Calculated properties

formula	symmetry	case	method	remark	result	measured
InGa2BN4	P3m1	-	PBEsol	-	softest optical mode frequency at q = 0 (negative if unstable) 70.07 cm-1	-
Mg3PAs	Pmm2	biaxially strained by +3% in the (010) plane	r2SCAN+D3(BJ)	-	theoretical Eg (direct) 1.760 eV	-
Sc2CuSiN4	P-6m2	-	PET-OMat-S (machine-learned potential)	-	atomic volume 11.8 Å³ per atom	-
Sn4SSeTe2	P2/m	-	PBE	-	unit cell dimension a 7.525 Å; unit cell dimension b 4.364 Å; cell parameter along the c axis 7.557 Å; theoretical density 5.972 g/cm³; avg. NN distance rNN 3.026 Å; β (conventional cell) 109.5 °	-
CdI2-type MgBr2	-	biaxially strained by +1% in the (0001) plane	PBE+D3	-	theoretical E_gap 4.17 eV	unstrained MgBr2 (P-3m1): band gap 8.2 eV
Sn4C9Si3	P3m1	at 6 GPa	rVV10	-	atomic volume 12.5 Å³ per atom	-
Mo5B6	Cmmm	biaxially strained by +2% in the (010) plane	PBEsol	-	atomic volume 10.0 Å³ per atom	-
RbKSn2O3	R-3m	biaxially strained by +0.5% in the (0001) plane	PBEsol	without LO-TO splitting	top zone-centre optical mode 670 cm-1	-
Hf4CrN5	I4/m	biaxially strained by -1% in the (001) plane	PBEsol	-	perpendicular strain ε⊥ along the (001) normal 0.345 %	-
Ga4PAs2Sb	Pm	biaxially strained by -1.5% in the (100) plane	GFN1-xTB (tight binding)	-	strain energy 4.363 meV atom⁻¹; mean biaxial stress (tension positive) -1.931 GPa	-
BeO	P42/mnm	+2% biaxial strain in the (001) plane	r2SCAN	-	softest optical mode frequency at q = 0 (negative if unstable) 198.7 cm-1; average ε∞ 2.880	unstrained BeO (alpha, P63mc): electronic permittivity 3 (300 K, approximate)
NdLa	R-3m	-	MACE-MPA-0 (machine-learned potential)	-	atomic volume 36.2 Å³ per atom	-
K5AgSe3	P-62m	using the Rb5AgSe3 cell parameters	PBE	-	avg. NN distance rNN 3.076 Å; average first-shell bond length around the K site 3.489 Å	-
GaAlN2	P3m1	-	PBE	-	theoretical E_gap 2.69 eV	-
RuCoNiSi6	P3m1	+6.75% shear strain between [0001] and [1-100]	revPBE	-	electronic DOS in a window of about ±0.2 eV centered on the Fermi energy 0.362 states/eV per atom	-
CoRu	Pmm2	-	PBE	-	net magnetic moment μ 0.24 μ_B/atom	-